First-principles data

α-LiAlO2, pressurized to 6 GPa; PBE; volume strain εV -3.947 %
HfWVC3 (space group P-3m1), pressurized to 10 GPa; PBE; volume strain εV -3.128 %
HfWSe5 (space group I4mm), at 3 GPa; PBE; volume strain εV -8.186 %
NiAs-type PtBi, pressurized to 1.5 GPa; PBEsol; volume strain εV -1.177 %
MgGa2SiO6 (space group P-6m2), pressurized to 1.5 GPa; PBE; volume strain εV -1.274 %
PbMgS2 (space group R3m), pressurized to 1.5 GPa; rev-vdW-DF2; volume strain εV -3.456 %
CrFeHgZn (space group P4mm), pressurized to 6 GPa; PBEsol (remark: not the ground state); volume strain εV -4.483 %
CuGaOSe (space group R3m), pressurized to 1.5 GPa; PBEsol; volume strain εV -1.612 %
Cs6CoZnCl10 (space group I-42m), pressurized to 1.5 GPa; PBEsol; volume strain εV -8.326 %
MnS (space group P63/mmc), pressurized to 10 GPa; PBEsol (remark: doubtful); volume strain εV -12.90 %
Li2AgP (space group P63/mmc), pressurized to 4.5 GPa; r2SCAN; volume strain εV -6.826 %
ordered CdS0.8Se0.2 (space group R3m), pressurized to 6 GPa; PBE; volume strain εV -8.920 %